Calculated properties

An O atom (bonded to 2 In and 1 Ga; 2.53 Å from the defect) at an O vacancy holding one H (charge -1; as H on metal; the missing O was bonded to 1 In and 2 Ga; nearest metals Ga at 1.6 Å, In at 2.1 Å, Ga at 2.5 Å, Zn at 3.4 Å and In at 3.5 Å) in amorphous InGaZnO4 of low density (5.53 g/cm³) was studied in HSE06 on r2SCAN geometries (remark: such values missed their lab check; a learned potential made the glass; metals trap two of the electrons, and in HSE06 such forms are almost never as stable as charge +1; includes a lasting rearrangement of the glass), where its ¹⁷O QCC (C_Q) equals 4.06 MHz.